compound & symmetry & method & calculated bandgap energy [eV] \\
\hline
monoclinic SnLa2I8 & C2/m, No. 12 & hybrid DFT (HSE06) & 2.4 \\